DFT results

tetragonal C<sub>24</sub>H<sub>20</sub>BNa (I-42m, no. 121) was studied in r2SCAN+rVV10 (remark: has imaginary modes), where its phonon cut-off frequency ν<sub>max</sub> equals 3196 1/cm.
pyrite-type PdAs<sub>2</sub> was studied in r²SCAN (remark: may be too low, without LO-TO splitting), where its phonon cut-off frequency ν<sub>max</sub> equals 279 1/cm.
orthorhombic Cu(AsF<sub>6</sub>)F (Imma, no. 74) was studied in r²SCAN, where its phonon cut-off frequency ν<sub>max</sub> equals 788 1/cm, its highest long-wavelength LO phonon frequency ω<sub>LO</sub> equals 788 1/cm, its average phonon wavenumber equals 328 1/cm, its first-moment Debye temperature equals 629 K, its max. phononic bandgap width equals 56 1/cm and its ZPE equals 61.0 meV/atom.
triclinic ZnAl<sub>2</sub>Se<sub>3</sub>S (P1, no. 1) was studied in r²SCAN, where its phonon cut-off frequency ν<sub>max</sub> equals 458 1/cm, its highest long-wavelength LO phonon frequency ω<sub>LO</sub> equals 458 1/cm, its average phonon wavenumber equals 214 1/cm, its first-moment Debye temperature equals 410 K, its max. phononic bandgap width equals 49 1/cm and its ZPE equals 39.7 meV/atom.
Within r²SCAN, orthorhombic Cu<sub>2</sub>SnSeS<sub>2</sub> (Cmc2<sub>1</sub>, no. 36) (remark: may be too low, without LO-TO splitting) is found to have a phonon cut-off frequency ν<sub>max</sub> of 354 1/cm.
rhombohedral lithium nitrate (LiNO₃) (R3̄c) was studied in r²SCAN, where its phonon cut-off frequency ν<sub>max</sub> equals 1501 1/cm, its highest long-wavelength LO phonon frequency ω<sub>LO</sub> equals 1501 1/cm, its average phonon wavenumber equals 551 1/cm, its first-moment Debye temperature equals 1056 K, its max. phononic bandgap width equals 292 1/cm and its ZPE equals 102.4 meV/atom.
Within r²SCAN, cubic TiMnPtAl (F-43m, no. 216) is found to have a phonon cut-off frequency ν<sub>max</sub> of 411 1/cm, a highest long-wavelength LO phonon frequency ω<sub>LO</sub> of 360 1/cm, an average phonon wavenumber of 238 1/cm, a first-moment Debye temperature of 457 K, a max. phononic bandgap width of 64 1/cm and a ZPE of 44.3 meV/atom.
As measured, AgI (P63mc) has a Debye temperature of 116 K (β, single crystal). beta-AgI was studied in r2SCAN+rVV10, where its phonon cut-off frequency ν<sub>max</sub> equals 127 1/cm, its average phonon wavenumber equals 77 1/cm, its first-moment Debye temperature equals 147 K, its max. phononic bandgap width equals 16 1/cm, its ZPE equals 14.3 meV/atom and its isochoric specific heat capacity (298 K) equals 0.209 kJ/(kg K).
tetragonal Mg<sub>4</sub>As<sub>2</sub>O (I4/mmm, no. 139) was studied in r²SCAN, where its phonon cut-off frequency ν<sub>max</sub> equals 560 1/cm, its highest long-wavelength LO phonon frequency ω<sub>LO</sub> equals 560 1/cm, its average phonon wavenumber equals 230 1/cm, its first-moment Debye temperature equals 441 K, its max. phononic bandgap width equals 0 1/cm and its ZPE equals 42.8 meV/atom.
orthorhombic InAsSe (Pnma, no. 62) was studied in r2SCAN+rVV10, where its phonon cut-off frequency ν<sub>max</sub> equals 261 1/cm, its average phonon wavenumber equals 137 1/cm, its first-moment Debye temperature equals 263 K, its max. phononic bandgap width equals 22 1/cm, its ZPE equals 25.5 meV/atom and its isochoric specific heat capacity (298 K) equals 0.266 kJ/(kg K).
Within r2SCAN+rVV10, tetragonal DyAgTe<sub>2</sub> (P-42<sub>1</sub>m, no. 113) is found to have a phonon cut-off frequency ν<sub>max</sub> of 171 1/cm, a highest long-wavelength LO phonon frequency ω<sub>LO</sub> of 171 1/cm, an average phonon wavenumber of 93 1/cm, a first-moment Debye temperature of 178 K, a max. phononic bandgap width of 0 1/cm and a ZPE of 17.3 meV/atom.
hexagonal CaIrO<sub>3</sub> (P6<sub>3</sub>22, no. 182) was studied in r²SCAN (remark: has imaginary modes; may be too low, without LO-TO splitting), where its phonon cut-off frequency ν<sub>max</sub> equals 653 1/cm.